First-principles data

formula	symmetry	case	theory	remark	surface energy [J/m²]
La2NiSn4	Amm2	(010) face, 6.8 Å thin film	MACE-MPA-0 (machine-learned potential)	-	0.91
Y4Ga2N	I4/mmm	(001) face, 7.4 Å thin film	LDA	doubtful: it includes the strain energy of another functional's geometry	0.85
Cs2BeO2	C2/m	(010) face, 8.8 Å thin film	PBEsol	-	0.18
Ta4Mo	I4/mmm	(001) face, 8.2 Å thin film	PBEsol	-	3.12
W5Ag3	Immm	(100) face, 8.3 Å thin film	r²SCAN	-	2.60
Ag3In	Pmmn	(001) face, 5.1 Å thin film	r²SCAN	-	0.71
Ta2VFe	P4/mmm	(110) face, 6.5 Å thin film	PET-OMat-S (machine-learned potential)	-	2.39
L10 VPt	-	(110) face, 5.7 Å thin film	MEAM (force field)	-	2.79
Y3CuAl3Si2	P-62m	(10-10) face, 17.8 Å thin film	r²SCAN	-	1.24
Mg2Sc3Pd4	P-3m1	(10-10) surface, 7.9 Å film	HISS	doubtful: it includes the strain energy of another functional's geometry	1.32
LaCuS2	Pnma	(100) face, 21.5 Å thin film	PBEsol	-	0.52
V5W4Cr	P4/mmm	(101) face, 11.8 Å thin film	PET-OMat-S (machine-learned potential)	-	3.18
NiAgCu2	R-3m	(11-20) surface, 6.6 Å film	PBEsol	-	1.61
IrCo	P-3m1	(10-11) face, 8.8 Å thin film	r²SCAN	doubtful	2.79
half-Heusler HfRhAs	F-43m	(110) surface, 6.4 Å film	r²SCAN+SOC	-	1.86
TiNb2Mo3	Cmm2	(010) surface, 9.0 Å film	PBEsol	-	2.65
Y2RhGa3	P63/mmc	(10-10) surface, 4.7 Å film	r²SCAN	-	1.18
MgZnSe2	Pna21	(100) face, 10.6 Å thin film	r²SCAN	-	0.43
NiPtBi2	P-3m1	(10-10) surface, 11.1 Å film	mBEEF	doubtful: it includes the strain energy of another functional's geometry	0.67
KBiSTe	R3m	(11-20) face, 4.3 Å thin film	PBEsol	-	0.24
alpha-cristobalite GeO2	P41212	(101) surface, 8.2 Å film	SCAN+rVV10	doubtful: it includes the strain energy of another functional's geometry	0.62
La4Sc	I4/mmm	(101) face, 10.7 Å thin film	LDA	doubtful: it includes the strain energy of another functional's geometry	1.05
MnAlB	C2/m	(010) face, 5.8 Å thin film	PBEsol	-	2.68
SrO2	Immm	(100) face, 10.5 Å thin film	SevenNet-0 (machine-learned potential)	-	0.71
FeNi2	P-62m	(10-10) face, 11.7 Å thin film	PET-OMat-S (machine-learned potential)	-	2.18
Ta4GaAlC2	P-6m2	(11-20) face, 4.6 Å thin film	r²SCAN+D3(BJ)-ATM	-	2.97
Hf2GaN	R-3m	(11-20) surface, 6.4 Å film	PET-MAD-S 1.6 (machine-learned potential)	-	2.16
ZrNb3Al2C2	P3m1	(11-20) face, 6.3 Å thin film	HSE06	doubtful: it includes the strain energy of another functional's geometry	2.57
β-RbCuC2	-	(110) face, 12.6 Å thin film	PET-OMat-S (machine-learned potential)	-	0.12
CaPSe3	P21/c	(100) surface, 11.3 Å film	r²SCAN	doubtful: it includes the strain energy of another functional's geometry	0.25
CaPd4P2	P42/mnm	(001) surface, 9.2 Å film	HISS	doubtful: it includes the strain energy of another functional's geometry	1.26
Ag2HgI4	I-42m	(101) face, 22.6 Å thin film	LDA	doubtful: it includes the strain energy of another functional's geometry	0.15